Calculated properties

Ca3MoO6 (space group R-3), carbon in an interstitial position (C_i) by r2SCAN, against HSE06's band edges => donor level below the CBM 0.50 eV, deepest defect level measured from the nearest band edge 1.29 eV
Sr2GeO4 (space group Pna21), copper in an interstitial position (Cu_i) by r2SCAN, against HSE06's band edges => donor level below the CBM 1.35 eV, acceptor ionization energy 4.12 eV, deepest defect level measured from the nearest band edge 1.72 eV
MgHgZn2S4 (space group I-42m), interstitial Ni by r2SCAN, against HSE06's band edges => donor level below the CBM 1.06 eV, deepest defect level measured from the nearest band edge 1.06 eV
In2AlN3 (space group Cmc21), Co on In's site by r2SCAN, against HSE06's band edges => donor level below the CBM 1.18 eV, acceptor ionization energy 1.83 eV, deepest defect level measured from the nearest band edge 0.88 eV
GaTaO4 (space group Pnc2), substitutional titanium on the gallium site (TiGa) by r2SCAN, against HSE06's band edges => donor level below the CBM 1.21 eV, acceptor ionization energy 4.63 eV, deepest defect level measured from the nearest band edge 1.21 eV
moganite (SiO2), substitutional antimony on the silicon site (SbSi) by r2SCAN, against HSE06's band edges => donor level below the CBM 4.27 eV, acceptor ionization energy 4.38 eV, deepest defect level measured from the nearest band edge 3.51 eV, defect luminescence band maximum 2.66 eV, defect capture barrier E_b (classical) 1.11 eV
zircon-type ScVO4 (space group I41/amd), substitutional zinc on the scandium site (Zn_Sc) by r2SCAN, against HSE06's band edges => donor level below the CBM 3.24 eV, acceptor ionization energy 0.92 eV, deepest defect level measured from the nearest band edge 0.92 eV, defect luminescence band maximum 2.75 eV, defect capture barrier E_b (classical) 2.78 eV
ZnTe (space group P6422), interstitial Na by r2SCAN+rVV10, against HSE06's band edges => donor level below the CBM 0.01 eV, acceptor ionization energy 1.42 eV, deepest defect level measured from the nearest band edge 0.01 eV
3R-MoSe2, nickel in an interstitial position (Ni_i) by r2SCAN+rVV10, against HSE06's band edges => donor level below the CBM 1.23 eV, deepest defect level measured from the nearest band edge 0.18 eV
β-CdP2, substitutional germanium on the phosphorus site (GeP) by r2SCAN, against HSE06's band edges => donor level below the CBM 1.83 eV, acceptor ionization energy 0.78 eV, deepest defect level measured from the nearest band edge 0.78 eV
ordered Mg0.2Cd0.8Se (space group I-4), bromine in an interstitial position (Br_i) by r2SCAN+rVV10, against HSE06's band edges => donor level below the CBM 0.56 eV, deepest defect level measured from the nearest band edge 0.56 eV
PrTeI (space group Pmmn), arsenic in an interstitial position (As_i) by r2SCAN+rVV10, against HSE06's band edges (remark: 4f levels left out) => donor level below the CBM 1.11 eV, acceptor ionization energy 1.37 eV, deepest defect level measured from the nearest band edge 1.09 eV
Zn2SiO4-IV, substitutional gold on the silicon site (AuSi) by r2SCAN, against HSE06's band edges => donor level below the CBM 2.58 eV, acceptor ionization energy 2.45 eV, deepest defect level measured from the nearest band edge 2.20 eV
Bi2SiO5 (space group Cmc21), substitutional vanadium on the bismuth site by r2SCAN, against HSE06's band edges => donor level below the CBM 1.82 eV, acceptor ionization energy 3.21 eV, deepest defect level measured from the nearest band edge 1.95 eV
sillenite-type Bi12SiO20, substitutional gallium on the silicon site (GaSi) by r2SCAN, against HSE06's band edges => donor level below the CBM 3.35 eV, acceptor ionization energy 0.42 eV, deepest defect level measured from the nearest band edge 0.42 eV
bixbyite In2O3 (space group Ia-3), potassium in an interstitial position (K_i) by a hydrogen-like model (on r2SCAN's band mass) (remark: a hydrogen-like estimate) => donor level below the CBM 0.03 eV, deepest defect level measured from the nearest band edge 0.03 eV
ordered CdGeAs0.5P1.5 (space group C2), substitutional tin on the arsenic site (SnAs) by r2SCAN, against HSE06's band edges => donor level below the CBM 1.24 eV, acceptor ionization energy 0.71 eV, deepest defect level measured from the nearest band edge 0.63 eV
Sb2Te3 (space group C2/m), interstitial Cl by r2SCAN+rVV10, against HSE06's band edges => donor level below the CBM 0.42 eV, acceptor ionization energy 0.10 eV, deepest defect level measured from the nearest band edge 0.10 eV
Pb2MgO5 (space group Cmcm), Ti on Pb's site by r2SCAN, against HSE06's band edges => donor level below the CBM 0.74 eV, deepest defect level measured from the nearest band edge 0.71 eV
Ir3Si5 (space group P21/c), copper in an interstitial position (Cu_i) by a hydrogen-like model (on r2SCAN's band mass) (remark: a hydrogen-like estimate) => donor level below the CBM 0.03 eV, deepest defect level measured from the nearest band edge 0.03 eV
MgTa2N4 (space group Cmcm), fluorine in an interstitial position (F_i) by r2SCAN, against HSE06's band edges => donor level below the CBM 0.04 eV, acceptor ionization energy 1.23 eV, deepest defect level measured from the nearest band edge 0.44 eV
Bi4V2O11 (space group P21/c), substitutional tungsten on the vanadium site (W_V) by r2SCAN, against HSE06's band edges => donor level below the CBM 1.04 eV, acceptor ionization energy 3.45 eV, deepest defect level measured from the nearest band edge 1.04 eV
MgAl2GeN4 (space group I-42m), interstitial C by r2SCAN, against HSE06's band edges => donor level below the CBM 1.78 eV, acceptor ionization energy 3.73 eV, deepest defect level measured from the nearest band edge 1.78 eV
α-Zn2V2O7, substitutional cobalt on the vanadium site (Co_V) by r2SCAN, against HSE06's band edges => donor level below the CBM 3.16 eV, acceptor ionization energy 1.65 eV, deepest defect level measured from the nearest band edge 1.65 eV
La3SnO6 (space group R-3), interstitial Zn by r2SCAN, against HSE06's band edges => donor level below the CBM 1.60 eV, acceptor ionization energy 1.71 eV, deepest defect level measured from the nearest band edge 1.60 eV
Ga2BiP (space group I-42d), native gallium interstitial (Ga_i) by a hydrogen-like model (on r2SCAN+rVV10's band mass) (remark: a hydrogen-like estimate) => donor level below the CBM 0.00 eV, deepest defect level measured from the nearest band edge 0.00 eV
ordered Bi2Se0.5S2.5 (space group C2/m), carbon in an interstitial position (C_i) by a hydrogen-like model (on r2SCAN+rVV10's band mass) (remark: a hydrogen-like estimate) => donor level below the CBM 0.00 eV, deepest defect level measured from the nearest band edge 0.02 eV
kesterite-type Cu2ZnGeTe4, chlorine in an interstitial position (Cl_i) by r2SCAN, against HSE06's band edges => donor level below the CBM 0.18 eV, acceptor ionization energy 0.36 eV, deepest defect level measured from the nearest band edge 0.18 eV
ordered CuAlTe0.5S1.5 (space group C2), magnesium in an interstitial position (Mg_i) by r2SCAN, against HSE06's band edges => donor level below the CBM 0.95 eV, deepest defect level measured from the nearest band edge 1.15 eV
monoclinic Cu2GeS3, zinc in an interstitial position (Zn_i) by r2SCAN, against HSE06's band edges => donor level below the CBM 0.84 eV, deepest defect level measured from the nearest band edge 0.35 eV
α-As2Se3, substitutional zinc on the arsenic site (ZnAs) by r2SCAN+rVV10, against HSE06's band edges => donor level below the CBM 1.57 eV, acceptor ionization energy 0.43 eV, defect luminescence band maximum 1.40 eV, defect capture barrier E_b (classical) 2.54 eV
ordered Ga0.5Al0.5As0.5P0.5 (space group R3m), substitutional palladium on the aluminum site (PdAl) by r2SCAN, against HSE06's band edges => donor level below the CBM 1.81 eV, acceptor ionization energy 0.95 eV, deepest defect level measured from the nearest band edge 0.95 eV